DFT results

Formula	Space group	Case	Theory	Remark	Electron affinity [eV]
NaLuSe2	R-3m	(11-20) surface, 6.0 Å film	TASK	-	1.89
ilmenite-type calcium metastannate	-	(11-20) surface plane, thickness t = 5.5 Å	r2SCAN+rVV10	-	3.51
Li2KSb	-	film with its surfaces parallel to the (010) planes, ~14 Å thick, indexed on the ordered crystal's axes, outermost Li replaced by In	DFT-LDA	-	3.69
trigonal Zn6S5Se	P31m, #157	(10-10) surface plane, thickness t = 17.2 Å	r2SCAN meta-GGA	-	3.41
ZnIn2S4	-	sheet	HSE12s	doubtful	3.99
ThNI	-	Br substituting for I in a sheet, 12.5% Br	PBEsol+D3(BJ)+SOC	-	3.26
CsCaSbBr6	P312	(11-20) surface, 7.3 Å film	HISS	-	3.60
In2NAs	Pmc21	(110) surface, 6.7 Å film	BEEF-vdW	-	4.52